Computed values

crystal & symmetry & case & method & remark & result \\
\hline
(110)-oriented rutile SnO2 with a bare surface & - & reaction Sn* + 4 iPrOH(g) → Sn vacancy holding 4 H + Sn(OiPr)4(g) at a top Sn atom (originally bonded to 5 O), lateral cell area of 1.29 nm² & rev-vdW-DF2//r2SCAN+rVV10 & r2SCAN+rVV10 missed its lab check on which materials etch; sensitive to the slab's thickness & ΔE_overall per atom removed -0.55 eV \\
amorphous oxide of Ga and Zn in the atomic ratio 5:1 & - & O atom (bonded to 2 Ga and 1 Zn; 2.85 Å from the defect) at an O vacancy holding two H (charge +2; as one H on metal and a hydroxyl; the missing O was bonded to 3 Ga; nearest metals Ga at 1.6 Å, Ga at 2.6 Å, Ga at 3.0 Å, Ga at 3.3 Å and Ga at 3.3 Å) & LAK on r2SCAN geometries & such values missed their lab check; a learned potential made the glass & C_Q(¹⁷O) -5.44 MHz \\
AlN(0001) with F at three quarters of a monolayer relative to top Al, after HF adsorption of 4.0 per nm² & - & reaction HF(g) → HF(surface, split or whole), lateral cell area of 1.00 nm² & rev-vdW-DF2//r2SCAN+rVV10 & not checked against measurements; a rebuilt layer, which a real surface needn't reach; the polar slab has an unscreened field & mean energy of reaction for building up this coverage from zero -2.04 eV; mean ΔE_rxn from 2.0 nm⁻² up to this coverage -2.23 eV \\
cubic carbon & Fd-3m, cubic & Sn substitutional (Sn_C), uncharged & HSE06 (partly with r2SCAN force constants) + T-matrix & not checked against measurements; from a small supercell, whose images affect the defect strongly & lowest phonon resonance frequency (sharp or broad resonance) in the scattering phase shifts 6.5 THz \\